Computed values

formula; theory; remark; penetration barrier through the sheet from the most stable site [eV]
one Sr atom on free-standing monolayer 1H-MoSe2 with one Mo vacancy; RPBE on r²SCAN+rVV10 geometries; "not checked against measurements; leaving the opening costs more"; 1.41
one V atom on free-standing monolayer 1H-MoTe2 with one Te vacancy in the upper face; RPBE on r²SCAN+rVV10 geometries; "not checked against measurements; the top is a crossing of two electronic states; assumes that the spin changes freely; leaving the opening costs more"; 2.85
one Zr atom on a free-standing 1H-MoTe2 monolayer with a top-bottom Te vacancy pair at the closest possible separation; r²SCAN+rVV10; "not checked against measurements; leaving the opening costs more; at its deepest site the atom has taken the place of one Mo, which it pushed off"; 1.15